Hg$_2$NbSbO$_6$ (space group No. 5) | r2SCAN with independent particles and HSE06's gap, where absorption reaches 1 per μm | photon energy at which the absorption coefficient reaches 1 μm⁻¹ 3.31 eV
LaTcO5 (space group I41/amd) | r2SCAN with independent particles and HSE06's gap, where absorption reaches 1 per μm (remark: by direct transitions alone, 0.11 eV above the indirect gap) | photon energy at which the absorption coefficient reaches 1 μm⁻¹ 3.22 eV